Q: What does r²SCAN give for H_i near the interfaces of the HfO₂/SiO₂/Si(001) stack (1.0 Å into the Si from interface 1, the upper (001) face of Si against SiO2, bonded to 2 Si at charge +1, bonded to 1 Si at charge -1, Fermi level at the VBM of Si, against H2 molecules) (remark: one site in one model; probably a metastable form; not checked against measurements)?
A: The formation energy for a defect charge of 0 is 1.51 eV.

Q: What does HSE06 + Boltzmann transport with a constant mean free path give for Ag2ScAl in Fm-3m (r2SCAN structure) (remark: not checked against measurements)?
A: The transverse orbital magnetoresistance Δρ/ρ at Bλ = 100 T nm (averaged over three axes) is 0.83 %, the transverse orbital magnetoresistance Δρ/ρ at Bλ = 1000 T nm (averaged over three axes) is 45 %, the ordinary (orbital) longitudinal magnetoresistance averaged over three axes at a field–mean-free-path product of 100 T nm is 0.29 % and the ordinary (orbital) longitudinal magnetoresistance averaged over three axes at a field–mean-free-path product of 1000 T nm is 5.1 %.

Task: estimate the PBEsol ΔSCF on r2SCAN+rVV10 geometries result for a surface Al atom (bonded to 6 Ru and 2 Al, and to N and Si of the adsorbate; 0.2 Å above the adsorbate-free surface's top heavy atom) beside reacted SiH2(NMe2)2 (split into C4H12N2Si (on Al and Ru) and 2 × H (on Ru)) on RuAl(110) (clean surface) (surface coverage 1.00 nm⁻²) (remark: its lab check passed, but had no case like this; its calibration, in a metal, may not carry over; other products may be lower).
Answer: binding energy E_b of the aluminum 2p3/2 level with respect to the Fermi energy after calibration to one experimental line 72.29 eV

Q: What does ωB97M-V/SMD//B3LYP-D4 give for the aqueous cleavage of the Si-O bond of SiF2-O in the ring SiF2O(SiH2O)3 (a cluster model of SiO2) by HF2⁻ (associative attack at 1 molar etchant, with 3 more water molecules included explicitly) (remark: this method missed its lab check)?
A: The reactant complex (RC) electronic energy relative to infinitely separated reactants is -49.5 kJ mol⁻¹, the relative electronic energy of TS1 (Si–F bond forming, separated reactants = 0) is -50.3 kJ mol⁻¹, the electronic energy ΔE of the first intermediate (an adduct) with the separated reactants as zero is -84.3 kJ mol⁻¹, the electronic energy of the second transition state relative to the separated reactants (Si-F forms and 2 H transfers) is -59.2 kJ/mol, the E_elec rel. to isolated reactants (2nd intermediate, adduct) is -96.9 kJ mol⁻¹ and the E_elec(TS3, H transfer) − ΣE_elec(isolated reactants) is -96.4 kJ mol⁻¹.

Task: estimate the transition-state theory on ωB97M(2)//PBE0-D3(BJ) result for the gas-phase reaction GaMe3 + HF → GaMe2F + CH4 (remark: not checked against measurements; the barrier from the reactants' complex may be much higher).
Answer: log10 of the reaction frequency per molecule (s⁻¹) in 100 Pa of co-reactant at 200 °C 0.9, log10 of the reaction frequency per molecule (s⁻¹) in 100 Pa of co-reactant at 300 °C 1.3 and log10 of the reaction frequency per molecule (s⁻¹) in 100 Pa of co-reactant at 400 °C 1.6

Task: estimate the HSE06 result for a defect pair of an interstitial H atom and an interstitial H atom in monoclinic HfO₂ (charge -1, spin 1/2, about Ci symmetry, nucleus: Hf with 7 O at 2.04 to 2.25 Å, 4.39 Å from the atom with the most spin, mean of 2 alike) (remark: hardly checked against measurements for such a metal; this charge is never the stable one; the orbital term is left out, and may be large; the isotropic part lacks core polarization).
Answer: Hf-177 isotropic HFCC 16.7 MHz and ¹⁷⁷Hf anisotropic hyperfine parameter b (A∥ = a + 2b) 0.41 MHz

Task: estimate the CCSD(T)//PBE0-D3(BJ) result for the gas-phase reaction PH2(SiH3) → PH + SiH4 (remark: not checked against measurements).
Answer: reaction enthalpy at 298 K 227.7 kJ mol⁻¹

Q: What does DD-RSH-CAM give for a Li atom occupying an Al lattice site in α-Al₂O₃ in R-3c (remark: the host's gap may be too wide)?
A: The (-2/-1) charge transition level above the VBM is 2.90 eV and the (-2/-1) charge transition level below the CBM is 7.08 eV.

Task: estimate the r2SCAN+rVV10 result for polar orthorhombic (Pca21) ZrO₂ with Ge on 6.25% of the cation sites ((111)-oriented film, ε = -1% (biaxial), one Zr₃₀Ge₂O₆₄ special quasirandom structure, monodomain, x1 along the long cell axis, x3 along P referenced to fluorite).
Answer: frozen-ion piezoelectric stress coefficient e33 0.60 C m⁻², piezoelectric tensor component e33, internal-displacement contribution -2.85 C m⁻² and clamped-ion elastic constant C33 445 GPa

Task: estimate the CCSD(T)//ωB97X-D3(BJ) result for the gas-phase ligand exchange NbCl5 + SiH2I2 → NbCl4I + SiH2ClI (remark: not checked against measurements; its basis overbinds saddles with such heavy atoms, so the barrier is probably too low).
Answer: enthalpy of the singlet transition state relative to the separated reactants at 298 K 60.5 kJ mol⁻¹

Q: What does r2SCAN + T-matrix and Boltzmann transport give for a Hf atom occupying a C lattice site in 3C-SiC (zero net charge, vacancy-interstitial-type complex with hafnium off-center, concentration 1x10^20 cm^-3) (remark: this method missed its lab check; may not be converged in the phonon mesh)?
A: The phonon thermal conductivity degradation (T = 300 K) is 76 % and the additional thermal resistivity at 300 K is 6.1 m K/kW.

Task: estimate the RPBE on rescaled r2SCAN geometries result for an interstitial S atom in CoAl in Pm-3m (energetically preferred site, S with 4 Co and 2 Al neighbors, referenced to S₂ gas) (remark: not checked against measurements; run without spin, though r2SCAN would give the crystal moments; the small cell strains the interstitial, raising its energy).
Answer: solution energy E_sol excluding zero-point energy 4.66 eV and ZPE-corrected solution energy (ZPE from r2SCAN) 4.73 eV

Task: estimate the LAK on r2SCAN geometries result for an In atom (bonded to 6 O at 2.07 to 2.22 Å) in amorphous In-Ga oxide (In:Ga = 1:1) (defect-free, quenched sample 3) (remark: such values missed their lab check, which had only other elements; a learned potential made the glass).
Answer: indium-115 quadrupolar coupling C_Q 159 MHz

Q: What does B2GP-PLYP-D3(BJ)//ωB97X-D3(BJ) give for dissociative ionization of gaseous BFBr into BF + Br⁺ + 2 e⁻ by electron impact (remark: not checked against measurements)?
A: The E_th (thermochemical, 0 K) is 13.79 eV.

Q: What does rev-vdW-DF2 give for Mo₅Si₃(110)-Si surface carrying an atomic I adlayer (in-plane cell area 1.01 nm²) (remark: not checked against measurements)?
A: The average formation energy per adsorbate at a coverage of 1.0 nm⁻², relative to gas-phase I2 is -1.98 eV, the average formation energy per adsorbate at a coverage of 2.0 nm⁻², relative to gas-phase I2 is -1.96 eV, the average formation energy per adsorbate at a coverage of 3.0 nm⁻², relative to gas-phase I2 is -1.93 eV, the average formation energy per adsorbate at a coverage of 4.0 nm⁻², relative to gas-phase I2 is -1.76 eV, the average formation energy per adsorbate at a coverage of 5.0 nm⁻², relative to gas-phase I2 is -1.66 eV and the average formation energy per adsorbate at a coverage of 6.0 nm⁻², relative to gas-phase I2 is -1.58 eV.

Task: estimate the PBE0-D3(BJ)/SMD//B3LYP-D4 with no outer waters and a literature proton hydration energy result for the aqueous-phase conversion of [Cu(NH₃)(H₂O)₂]⁺ to [Cu(NH₃)(OH)] with release of H₂O and H⁺ (remark: the same calculation in ωB97M-V/SMD missed its lab check; the method's mean absolute error on like measurements is 4.1 log units).
Answer: pK_a at 25 °C 8.1